{"compound": "amorphous Ga-Zn oxide (Ga:Zn = 1:1)", "system": "Ga atom (bonded to 4 O; 1.79 Å from the defect) at an O vacancy (charge +2; the missing O was bonded to 1 Ga and 2 Zn; nearest metals Ga at 1.8 Å, Zn at 2.1 Å, Zn at 2.2 Å, Ga at 3.2 Å and Zn at 3.5 Å)", "method": "r2SCAN", "remark": "not checked against measurements; a learned potential made the glass; without the cell's charged background, about 0.2 eV higher per unit of positive charge; with the core hole its sign may differ", "initial-state Ga 1s core-level binding energy shift relative to the Ga average in the defect-free film [eV]": 0.40, "initial-state Ga 1s core-level binding energy shift relative to the same atom in the defect-free structure [eV]": 0.39}
{"compound": "copper dialuminide", "space_group": "I4/mcm", "system": "manganese at the aluminum position", "method": "PBEsol", "on-site magnetic moment of the Mn point defect, component along the net moment of the supercell [μB]": 3.29}
{"compound": "a-HfO2", "system": "reaction Hf-O + HCl → Hf-Cl + H-O of one molecule with one Hf-O bond, for one 2.12 Å Hf–O linkage taken as typical, its attacked Hf having 6 bonds to O and its outgoing O bridging 4 Hf at 89°, 102° and 137° to the linkage", "method": "r2SCAN+rVV10", "remark": "a learned potential made the glass; other bonds change too; the molecule falls apart with no barrier", "ΔZPE of reaction (vs. free molecule + bare glass) [eV]": 0.16}
{"compound": "the reaction cyclo[C(C(CH)(CH2))CH(O)CHC(C)CHCH]* → cyclo[C(C(C)(CH2))CH(O)CHC(C)CHCH]* + H* on Ru(0001)", "method": "optB88-vdW//rev-vdW-DF2", "remark": "the same calculation in rev-vdW-DF2 missed its lab check", "reaction barrier measured from the adsorbed reactant [eV]": 0.49}
{"compound": "amorphous InGaZnO4", "system": "Ga atom (neighbours O at 1.91, 1.95, 2.06 and 2.06 Å; H at 1.57 Å; nearest metal Ga at 2.94 Å; 1.57 Å from the defect) at an O vacancy holding one H (charge +1; as H on metal; the missing O was bonded to 2 Ga and 1 Zn; nearest metals Ga at 1.9 Å, Zn at 2.4 Å, Ga at 2.9 Å, Ga at 3.0 Å and In at 3.5 Å)", "method": "r2SCAN", "remark": "not checked against measurements; a learned potential made the glass; without the cell's charged background, about 0.2 eV higher per unit of positive charge; with the core hole its sign may differ", "initial-state Ga 1s core-level binding energy shift relative to the Ga average in the defect-free film [eV]": -0.18, "initial-state Ga 1s core-level binding energy shift relative to the same atom in the defect-free structure [eV]": -0.07}
{"compound": "amorphous InGaZnO4 capped with amorphous HfO2", "system": "Zn atom (bonded to 4 O at 1.85 to 2.10 Å; 2.1 Å from the defect's centre; 1.4 Å into the amorphous HfO2 from the interface) at an O vacancy with added 2 F (charge 0; 0.8 Å into the amorphous HfO2 from the interface) in a stack", "method": "r2SCAN ΔSCF on HSE06 geometries", "remark": "atoms' shifts narrowly missed their lab check; one small model of the interface; includes a wider rearrangement of the stack; atoms move off their sites; the band offset between the layers probably has the wrong sign", "zinc 2p binding energy minus its average over the interior of the amorphous InGaZnO4 lacking the defect [eV]": -0.34}
{"compound": "oxygen vacancy (V_O) close to the interface between amorphous HfO2 and amorphous InGa3Zn2O8", "system": "at a depth of 0.2 Å in amorphous HfO2 from interface 1, with 2 Hf and 1 In nearest neighbors", "method": "HISS", "remark": "one site in one model; shallow levels aren't counted; includes a wider rearrangement of the stack; a lower structure may be missing", "only stable charge state within the gap of amorphous InGa3Zn2O8 [e]": 2}
{"compound": "amorphous In-Ga-Zn-O (In:Ga:Zn = 5:1:6)", "system": "O atom (bonded to 2 In and 2 Zn; 3.59 Å from the defect) at an O vacancy (charge +2; the missing O was bonded to 2 In and 2 Zn; nearest metals Zn at 2.0 Å, Zn at 2.4 Å, In at 2.4 Å, In at 2.7 Å and Zn at 3.0 Å)", "method": "LAK on r2SCAN geometries", "remark": "such values missed their lab check; a learned potential made the glass", "¹⁷O quadrupolar coupling constant C_Q [MHz]": 2.32}